According to DD-RSH-CAM, orthorhombic Ca2Si [Pnma] has a calculated energy gap of 0.67 eV. In experiments on it, the band gap is 0.9 eV (298 K).
According to DFT (PBE), SnTaS2 [P63/mmc] has a density of 7.07 g/cm^3, a decomposition energy ΔE_d (compound minus competing phases) of -2 meV/atom, a cohesive energy of the solid of 5.22 eV/atom and a density of states at the Fermi energy of 0.27 per eV per atom. Measurements on it find a density of 7.31 g/cm³ (density from cell, neutron powder diffraction).
According to DFT (r2SCAN), RbAgC2 [P42/mmc] has an E_f of 0.34 eV/atom.
According to r²SCAN+U, SrBiO2Cl [Cmcm] has an E_f of -2.29 eV/atom.
According to DFT (r2SCAN), Ag6Mg2Ni3O8 [P2/m] has a density of 7.20 g/cm^3, a decomposition energy ΔE_d (compound minus competing phases) of 44 meV/atom, a cohesive energy of the solid of 4.11 eV/atom and a density of states at the Fermi energy of 0.15 per eV per atom.
According to hybrid DFT (HSE06), AgAsSeS [Pc] has a calculated energy gap of 0.70 eV.
At the DFT (r2SCAN) level, BaAl2S4 [Fdd2] shows a magnetization M of 0.00 Bohr magnetons per atom.
At the DFT (r2SCAN) level, CuV2O6 [Cmmm] (remark: the magnetic order is undecided) shows a magnetization M of 0.11 Bohr magnetons per atom.